Simulation summary

formula  space group  system  theory  remark  result
AlN(0001) with 3/4 ML NH₂ and 1/4 ML NH₃ on the top-layer Al atoms  -  reaction NH2* + aniline → NHPh* + NH3, 1.00 nm² of surface per supercell  optB88-vdW//r2SCAN+rVV10  not checked against measurements; other bonds change too; the polar slab has an unscreened field  ΔE_rxn (separated reactants → separated products) 0.31 eV; by-product desorption energy 0.36 eV
gas-phase reaction InH2(NEtMe) → InH + HNEtMe  -  -  transition-state theory on ωB97M(2)//PBE0-D3(BJ)  not checked against measurements  log10 of the high-pressure-limit rate constant in s⁻¹ at 200 °C -8.8; log10 of the high-pressure-limit rate constant in s⁻¹ at 300 °C -4.9; log10 of the high-pressure-limit rate constant in s⁻¹ at 400 °C -2.2
rhombohedral perovskite LaAlO₃  -  point defect Ru_{Al}  HSE06  less sure for a partly filled d or f shell; r2SCAN misplaces the host's 4f levels; the host's gap may be too narrow  charge-state transition level (2+/1+) referenced to the VBM 1.74 eV; charge-state transition level (2+/1+) under the CBM 3.67 eV; charge-state transition level (1+/0) referenced to the VBM 2.58 eV; charge-state transition level (1+/0) under the CBM 2.84 eV; charge-state transition level (0/1-) referenced to the VBM 3.39 eV; charge-state transition level (0/1-) under the CBM 2.03 eV
rhombohedral Pb₂ZrTiO₆  R3m  point defect Hf_{Pb}, at the 3a Wyckoff position with 9 O nearest neighbours, average distance 2.77 Å  HSE06  a lower state may be missing  E_ZPL (hole capture, initial charge +1) 3.05 eV; Franck–Condon relaxation energy on hole trapping by the +1 charge state 0.98 eV; mean phonon energy Eph for capture of a hole by the +1 charge state 75 meV; lower limit of the Huang-Rhys parameter for hole capture at q = +1 13.2; classical hole capture barrier from the configuration coordinate diagram (initial charge +1) 1.08 eV; peak emission energy Eem for hole capture at charge +1 (if radiative) 2.06 eV
bare β-Si3N4(0001)  -  N atom (in C9H24HfN3; bonded to 2 C and Hf, and to Si of the surface; N-C 1.45 to 1.49 Å, N-Hf 2.28 Å, N-surface Si 1.81 Å) of the adsorbed product of the step Hf(NEtMe)4 → Hf(NEtMe)3* + NEtMe*, coverage 0.67 per nm²  PBEsol ΔSCF on r2SCAN+rVV10 geometries  its lab check passed, but had no case like this; the surface is metastable, as it has a lower form; the product may have lower forms  N 1s core-level binding energy (CLBE, from the surface's pre-adsorption vacuum level, aligned to one measured peak) 405.63 eV; ΔEB(N 1s) relative to the substrate line 2.82 eV
initially bare diamond(100), with symmetric dimers (2×1), after adsorbing 7.9 O per nm²  -  removal of one surface atom as C(g), 1.01 nm² cell  HSE06//r2SCAN+rVV10  not checked against measurements; a rebuilt layer, which a real surface needn't reach; an upper bound; r2SCAN+rVV10's magnetism here may be an artefact  energy required for removal at the least strongly held site found, any ligands being taken from the surface 11.55 eV
Ga–As oxidation by H₂O₂(aq) in GaAs modeled as the Ga(OH)₂(H₂O)-AsH₂ cluster  -  multistep oxidation in 1 M etchant with 4 extra explicit solvent waters  ωB97M-V/SMD//B3LYP-D4  this method missed its lab check; includes the metal's uptake of water; the metal may hold too few waters  G_rel of the reactant complex (RC) at 25 °C, with the infinitely separated reactants set to zero -3.7 kJ mol⁻¹; Gibbs energy of the first intermediate relative to the separated reactants (with the bond whole and no new group other than water on the metal after the oxidant has split, 25 °C) -242.4 kJ/mol; relative Gibbs energy of TS2 (2 H transfers, 25 °C, separated reactants = 0) -239.9 kJ mol⁻¹; Gibbs energy of the second intermediate relative to the separated reactants (with the bond whole and no new group other than water on the metal after the oxidant has split, 25 °C) -275.1 kJ/mol; Gibbs energy of the third transition state relative to the separated reactants (Ga-O forms and Ga-As breaks, 25 °C) -263.6 kJ/mol; free energy of the product complex with respect to the isolated reactants at 25 °C -316.8 kJ mol⁻¹
tungstenite (WS₂)  P6₃/mmc  C_{S}–N_{S}, 2H polytype, at the measured lattice, charge -1, atom: N with 1 C at 1.68 Å and 3 W at 2.04 Å, part of the defect  PBEsol ΔSCF on r2SCAN geometries  such values missed their lab check  N 1s core-level binding energy shift relative to substitutional N on the S site in charge state -1 1.24 eV
perovskite SrTiO3 with 4 Ba for Sr in 8 formula units  -  one quasi-random cell, (111) film at +2% biaxial strain, space group Cc  PBEsol  not checked against measurements; for one orientation of the dopants  lowest optical phonon frequency at q = 0 (40-atom cell, no non-analytic correction) 81 cm⁻¹; maximum optical phonon frequency at Γ (40-atom cell, LO–TO splitting neglected) 781 cm⁻¹
wurtzite AlN containing 8.33 at.% indium relative to total cations  -  (0001) film, εxx = εyy = +2%, single SQS cell (Al₄₄In₄N₄₈), single ferroelectric domain  PBEsol  the same calculation in r2SCAN+rVV10 missed its lab check  effective piezoelectric coefficient d33,f of a clamped film along the film normal 6.50 pm/V
gas-phase ion-pair formation e⁻ + BiMe → Bi⁺ + CH3⁻ + e⁻  -  -  PBE0-D3(BJ)//ωB97X-D3(BJ)  not checked against measurements; an atom's spin-orbit lowering may be too small  reaction threshold energy from thermochemistry at 0 K 9.24 eV
single V adatom on a free-standing pristine 1T-ZrS₂ monolayer  -  -  rev-vdW-DF2 on r2SCAN+rVV10 geometries  not checked against measurements; assumes that the spin changes freely  permeation barrier across the sheet, referenced to the landing site 2.24 eV
freestanding (110)-oriented tetragonal ZrO₂ (P42/nmc) thin film with a thickness of 8 cation layers  -  clean slab, indexed to a 3.6 × 3.6 × 5.2 Å bulk cell  one-shot HSE06 on r2SCAN+rVV10 orbitals and geometries  not checked against measurements; it may have no barrier to the lower form; only metastable  specific surface energy (mean of both faces) 1.69 J/m^2; energy difference E − Em (m: bulk monoclinic P21/c phase) 445.7 meV per cation
polar Pca2₁ HfO₂ containing Sc on 6.25% of cation sites together with compensating O-site vacancies on 1.56% of O sites  -  biaxially strained (-1%) (111) film, one Hf₃₀Sc₂O₆₃ special quasi-random supercell, monodomain state, direction 1 the long axis and direction 3 the polar axis, with P measured from fluorite  r2SCAN+rVV10  not checked against measurements  piezoelectric tensor element e33 -1.31 C/m2; piezoelectric tensor element e31 -1.12 C/m2; piezoelectric tensor element e32 -1.34 C/m2; piezoelectric tensor element e15 -0.14 C/m2; piezoelectric tensor element e24 0.63 C/m2
formation of cyclo[CH₂CH₂CH₂CH₂CHCH]* and H* from cyclo[CH₂CH₂CH₂CH₂CH₂CH]* on the Rh(111) facet  -  -  harmonic transition-state theory on rev-vdW-DF2  this method missed its lab check on barriers  log10 of the forward rate coefficient in s⁻¹ at 200 °C 8.1; log10 of the forward rate coefficient in s⁻¹ at 300 °C 9.0; log10 of the forward rate coefficient in s⁻¹ at 400 °C 9.6; common logarithm of the rate constant of the back reaction in s⁻¹ per site, at 300 °C and unit coverages 5.0
amorphous InGaZnO4 of low density (5.53 g/cm³)  -  24 Zn atoms, defect-free, quenched sample 5  r²SCAN  such values missed their lab check; a learned potential made the glass  average absolute nuclear quadrupole coupling constant C_Q of ⁶⁷Zn across all sites 24.7 MHz; mean absolute ⁶⁷Zn C_Q of the 16 ZnO4 sites 23.4 MHz; mean absolute ⁶⁷Zn C_Q of the 6 ZnO5 sites 22.3 MHz